{"compound": "Mo2CoNiPt3", "space_group": "Cm", "method": "r²SCAN", "E_form [eV atom⁻¹]": -0.15}
{"compound": "AgZn2BSe4", "space_group": "I-42m", "method": "r²SCAN+rVV10", "E_form [eV atom⁻¹]": -0.48}
{"compound": "Ga5Ge2", "space_group": "C2/m", "method": "r²SCAN", "E_form [eV atom⁻¹]": 0.02}
{"compound": "Mg3Nb6O11", "space_group": "P-3m1", "method": "r²SCAN", "E_form [eV atom⁻¹]": -2.68}
{"compound": "NiAgZnBi2", "space_group": "P1", "method": "r²SCAN+rVV10", "E_form [eV atom⁻¹]": -0.05}
{"compound": "Y2CuO4", "space_group": "I4/mmm", "method": "r²SCAN+U", "E_form [eV atom⁻¹]": -3.02}
{"compound": "Ta2MoN5", "space_group": "Immm", "method": "r²SCAN", "E_form [eV atom⁻¹]": -0.78}
{"compound": "Y5C", "space_group": "P-3m1", "method": "r²SCAN", "E_form [eV atom⁻¹]": -0.21}
{"compound": "AlPO4", "space_group": "Fddd", "expt.": "AlPO4 (phase not stated): formation enthalpy -1733.8 kJ/mol (single crystal, 298 K)", "method": "r²SCAN", "E_form [eV atom⁻¹]": -2.84}
{"compound": "NaGaAl2As2Se2", "space_group": "P-4m2", "method": "r²SCAN", "E_form [eV atom⁻¹]": -0.85}
{"compound": "Pt3Ge7Ru4O21", "space_group": "Cmc21", "system": "spin-restricted", "method": "r²SCAN", "E_form [eV atom⁻¹]": -1.23}
{"compound": "Cs4NaPbNS3", "space_group": "P21/c", "method": "r²SCAN", "E_form [eV atom⁻¹]": -0.98}
{"compound": "V4O5", "space_group": "P41", "method": "r²SCAN+U", "E_form [eV atom⁻¹]": -2.32}
{"compound": "Sb2SiSe5", "space_group": "Cmc21", "method": "r²SCAN+rVV10", "E_form [eV atom⁻¹]": -0.25}
{"compound": "SrO2", "space_group": "C2", "expt.": "SrO2 (I4/mmm): formation enthalpy -156.4 kcal/mol (single crystal, 298 K)", "method": "r²SCAN", "E_form [eV atom⁻¹]": -1.86}
{"compound": "pyrite IrO2", "expt.": "IrO2 (P42/mnm): formation enthalpy -241.5 kJ/mol (298 K)", "method": "r²SCAN", "E_form [eV atom⁻¹]": -0.87}
{"compound": "Sr2Ge3", "space_group": "P-1", "method": "r²SCAN", "E_form [eV atom⁻¹]": -0.61}
{"compound": "Mn2N3", "space_group": "P-3m1", "method": "r²SCAN", "E_form [eV atom⁻¹]": 0.04}
{"compound": "Y3FeO6", "space_group": "Cmc21", "method": "r²SCAN+U", "E_form [eV atom⁻¹]": -3.40}
{"compound": "RbTlI4", "space_group": "Pnna", "method": "HSE", "E_form [eV atom⁻¹]": -0.82}
{"compound": "MgMn2Rh2P4", "space_group": "P21/c", "method": "r²SCAN+rVV10", "E_form [eV atom⁻¹]": -0.65}
{"compound": "NbV4Ga3", "space_group": "Im-3m", "method": "r²SCAN", "E_form [eV atom⁻¹]": -0.25}
{"compound": "K3Sr5Nb4V4O24", "space_group": "C2", "method": "r²SCAN", "E_form [eV atom⁻¹]": -2.95}
{"compound": "CuSnP", "space_group": "R-3m", "method": "r²SCAN+rVV10", "E_form [eV atom⁻¹]": 0.01}